DFT results

We ran transition-state theory on optB88-vdW//r2SCAN+rVV10 (no better than guessing on published processes) on the initial uptake of ZrCl4 after the inhibitor butanethiol (100 Pa; a full layer wherever it stays) on clean TiN(100) vs. a-SiO<sub>2</sub> with 4.1 OH/nm² (precursor pressure at the surface 10 Pa) (remark: r2SCAN+rVV10 missed its lab check on sticking probabilities; first steps on ideal surfaces, not a film's selectivity; one patch of a glass that a learned potential made; the limits are for a further step that takes 1 s or no time; the slab has a lower form; this approach missed its lab check on selectivity; uptake on TiN(100) is rough) and found that its log₁₀ of uptake rate on TiN(100) over SiO<sub>2</sub> (lower limit, 150 °C) is -36.5, its log₁₀ of uptake rate on TiN(100) over SiO<sub>2</sub> (lower limit, 250 °C) is -30.3, its log₁₀ of uptake rate on TiN(100) over SiO<sub>2</sub> (lower limit, 350 °C) is -25.9, its upper limit of the base-10 logarithm of the uptake rate on TiN(100) relative to SiO<sub>2</sub> at 150 °C is -34.3, its upper limit of the base-10 logarithm of the uptake rate on TiN(100) relative to SiO<sub>2</sub> at 250 °C is -28.5 and its upper limit of the base-10 logarithm of the uptake rate on TiN(100) relative to SiO<sub>2</sub> at 350 °C is -24.5.